First-principles data

When the etch reaction LaF3(s) + 3 HCOOH(g) → La(HCOO)3(g) + 3 HF(g) of LaF3(s) (space group P-3c1) is calculated with r²SCAN+rVV10, the total reaction energy per atom removed is 4.36 eV.

When the etch reaction CoO(s) + 2 HCOOH(g) → Co(HCOO)2(g) + H2O(g) of CoO(s) (space group Fm-3m) is calculated with RPBE//r²SCAN+rVV10 (remark: only r2SCAN+rVV10 has a lab check's verdict; its electronic state is in doubt), the total reaction energy per atom removed is 0.24 eV.

When the etch reaction InF3(s) + 2 H(Me2amd)(g) → InF(Me2amd)2(g) + 2 HF(g) (Me2amd = N,N'-dimethylacetamidinate) of bulk InF3 (space group R-3c) is calculated with HSE06-D3(BJ)//r²SCAN+rVV10 (remark: only r2SCAN+rVV10 has a lab check's verdict), the total reaction energy per atom removed is 2.41 eV.

When the reaction Al* + 3 F* + H(Me2amd)(g) → Al vacancy + AlF2(Me2amd)(g) + HF(g) (Me2amd = N,N'-dimethylacetamidinate) at a top Al atom (originally bonded to 2 O and 2 F) on amorphous Al2O3 (7.2 F nm⁻²) (1.11 nm² surface cell) is calculated with ωB97M-V//r²SCAN+rVV10 (remark: r2SCAN+rVV10 missed its lab check on which materials etch; one patch of a glass that a learned potential made; the surface is metastable, as it has a lower form), the total reaction energy per atom removed is 2.76 eV.

We ran r²SCAN+rVV10 on the etch reaction MgCl2(s) + NH3(g) → MgCl2(NH3)(g) of MgCl2(s) (space group R-3m) and found that its total reaction energy per atom removed is 1.39 eV.

When the reaction Ni* + 2 F* + Hacac(g) → Ni vacancy + NiF(acac)(g) + HF(g) at a top Ni atom (originally bonded to 5 F) on NiF2(110) (1.20 nm² cell) is calculated with RPBE//r²SCAN+rVV10 (remark: r2SCAN+rVV10 missed its lab check on which materials etch), the total reaction energy per atom removed is 2.16 eV.

When the reaction Al* + 3 F* + 3 HNMe2(g) → Al vacancy + Al(NMe2)3(g) + 3 HF(g) at a top Al atom (originally bonded to 5 F) on α-AlF3(01-12) at its fivefold-coordinated site (1.92 nm² surface cell) is calculated with r²SCAN+rVV10 (remark: this method missed its lab check on which materials etch), the total reaction energy per atom removed is 8.87 eV.

When the etch reaction ZnCl2(s) + H(Me2amd)(g) → ZnCl(Me2amd)(g) + HCl(g) (Me2amd = N,N'-dimethylacetamidinate) of bulk ZnCl2 (space group Pna21) is calculated with ωB97M-V//r²SCAN+rVV10 (remark: only r2SCAN+rVV10 has a lab check's verdict), the total reaction energy per atom removed is 2.08 eV.

We ran r²SCAN+rVV10 on the reaction Hf* + 4 F* + 2 SiCl4(g) → Hf vacancy + HfF2Cl2(g) + 2 SiFCl3(g) at a top Hf atom (originally bonded to 5 F and 1 O) on amorphous HfO2 (6.7 F nm⁻²) (1.19 nm² surface cell) (remark: this method missed its lab check on which materials etch; one patch of a glass that a learned potential made; the surface is metastable, as it has a lower form) and found that its total reaction energy per atom removed is 3.60 eV.

When the etch reaction YF3(s) + CH4(g) → YF2(CH3)(g) + HF(g) of YF3(s) (space group Pnma) is calculated with rev-vdW-DF2//r²SCAN+rVV10 (remark: only r2SCAN+rVV10 has a lab check's verdict), the total reaction energy per atom removed is 6.79 eV.

When the reaction Co* + H(Me2amd)(g) → Co(Me2amd)(g) + 0.5 H2(g) (Me2amd = N,N'-dimethylacetamidinate) at the added Co atom (originally bonded to 3 Co) on Co(0001) surface with an adatom (1.31 nm² surface cell) is calculated with RPBE//r²SCAN+rVV10 (remark: not checked against measurements), the total reaction energy per atom removed is 2.57 eV.

We ran RPBE//r²SCAN+rVV10 on the reaction Ni* + 2 Cl* + en(g) → Ni vacancy + NiCl2(en)(g) (en = ethylenediamine) at a top Ni atom (originally bonded to 5 Cl) on (10-14) NiCl2 (1.44 nm² surface cell) (remark: not checked against measurements) and found that its total reaction energy per atom removed is -0.04 eV.

When the reaction Hf* + 4 F* + 4 SiBr4(g) → Hf vacancy + HfBr4(g) + 4 SiFBr3(g) at a top Hf atom (originally bonded to 6 F) on HfF4 (amorphous) (1.39 nm² surface cell) is calculated with r²SCAN+rVV10 (remark: this method missed its lab check on which materials etch; one site of one small amorphous model), the total reaction energy per atom removed is 1.56 eV.

We ran RPBE//r²SCAN+rVV10 on the reaction Sr* + 2 F* + CH4(g) → Sr vacancy + SrF(CH3)(g) + HF(g) at a top Sr atom (originally bonded to 7 F) on (111) SrF2 (1.29 nm² surface cell) (remark: r2SCAN+rVV10 missed its lab check on which materials etch) and found that its total reaction energy per atom removed is 7.71 eV.

When the etch reaction ZrF4(s) + CO(g) → ZrF4(CO)(g) of ZrF4(s) (space group C2/c) is calculated with rev-vdW-DF2//r²SCAN+rVV10 (remark: only r2SCAN+rVV10 has a lab check's verdict), the total reaction energy per atom removed is 1.62 eV.

We ran ωB97M-V//r²SCAN+rVV10 on the reaction Ca* + 2 F* + CH4(g) → Ca vacancy + CaF(CH3)(g) + HF(g) at a top Ca atom (originally bonded to 7 F) on (111) CaF2 (1.52 nm² surface cell) (remark: r2SCAN+rVV10 missed its lab check on which materials etch) and found that its total reaction energy per atom removed is 9.32 eV.